{"compound": "NiIr₂Si₆", "space_group": "No. 139", "method": "vdW-DF-cx", "N(E) within ~0.2 eV of E_F [states/eV per atom]": 0.266}
{"compound": "D024 Pd₃Th", "method": "MACE-MPA-0 (machine-learned potential)", "elastic stiffness constant C44 [GPa]": 50.11, "ν (Hill average)": 0.343, "v_L (polycrystal) [km/s]": 4.186, "aggregate shear-wave velocity V_S [km/s]": 2.044, "Debye temperature Θ_D from the average sound velocity [K]": 257.5}
{"compound": "C49 TiSi2", "space_group": "Cmcm", "system": "(100) surface, 8.9 Å film", "method": "RPBE", "N(E) within ~0.2 eV of E_F [states/eV per atom]": 0.583}
{"compound": "ordered In₀.₄Al₀.₆As₀.₈Sb₀.₂", "space_group": "No. 8", "system": "neutral Al vacancy defect (Vac_Al) (site 1 of 3), 30-atom host supercell", "method": "DFT-PBE", "remark": "doubtful: the moment doesn't fit the electron count, so bands are partly filled on this k-mesh", "net spin magnetic moment per cell [μ_B]": 1.446, "maximum site-projected spin moment [μ_B]": 0.184}
{"compound": "WZrSi", "space_group": "No. 157", "system": "neutral Zr-on-W antisite (Zr_W), 27-atom host supercell", "method": "DFT (r2SCAN)", "average outward relaxation of the first-neighbor shell around the defect [angstrom]": 0.088, "largest host-atom relaxation distance [angstrom]": 0.132}
{"compound": "GeBi₂Te₄", "system": "S dopant on a Te site (S_Te) (next to 3 Bi) in a sheet, 1 out of 16", "method": "DFT-PBE", "lattice parameter a [angstrom]": 4.314, "height difference Δz between the highest and lowest atoms [angstrom]": 11.39, "average nearest-neighbor distance at the 3-coordinate dopant site [angstrom]": 2.764, "per-atom area change ΔA/A_0 [%]": -1.033}
{"compound": "SnCuAg₂", "space_group": "No. 11", "system": "(010)-oriented surface, 6.8 Å slab", "method": "PET-MAD-S 1.6 (machine-learned potential)", "surface energy σ [J m⁻²]": 0.82}
{"compound": "K2TaNbO6", "space_group": "Fm-3m", "system": "Mo substituting for Ta, 1 in 4", "method": "PBE+U", "remark": "doubtful", "net spin magnetic moment per cell [μ_B]": 0.297, "maximum site-projected spin moment [μ_B]": 0.144}
{"compound": "inverse Heusler Mn2CoSi", "space_group": "F-43m", "system": "neutral Co vacancy, 32-atom cell, from the pure elements", "method": "DFT (LDA)", "remark": "doubtful: it includes the strain energy of another functional's geometry", "energy of formation [eV]": 1.37}
{"compound": "bismuth(III) sulfide", "system": "P dopant on a S site (P_S) (3-fold site) in a sheet, x_P = 4.76%", "method": "DFT-PBEsol", "remark": "doubtful", "electron work function [eV]": 6.24}
{"compound": "MgZnO2", "space_group": "P4/mmm", "system": "(110) surface, 4.2 Å film", "method": "PBE+D3", "remark": "doubtful: it includes the strain energy of another functional's geometry", "surface energy σ [J m⁻²]": 1.14}
{"compound": "AgNi", "space_group": "No. 166", "system": "(10-10)-oriented surface, 6.2 Å slab", "method": "DFT-PBEsol", "surface energy σ [J m⁻²]": 1.40}
{"compound": "Bi₆Te₆SeS₂", "system": "sheet", "method": "DFT-PBE", "ΔH_f [eV per atom]": -0.29}
{"compound": "Ni4GeSi3", "space_group": "Pm", "system": "As substituting for Si (site 1 of 3), 1 in 12", "method": "DFT (r2SCAN)", "remark": "doubtful: it includes the strain energy of another functional's geometry", "substitutional energy [eV]": 0.57}
{"compound": "ordered Mg₁.₅Hg₀.₅GeSe₄", "space_group": "No. 5", "method": "DFT-PBE", "remark": "doubtful", "hole effective mass (harmonic mean over directions) [m_e]": 0.947}
{"compound": "ordered PtTe₀.₅S₀.₅Se", "system": "sheet", "method": "DFT-PBEsol", "remark": "doubtful", "VBM depth below vacuum [eV]": 5.28}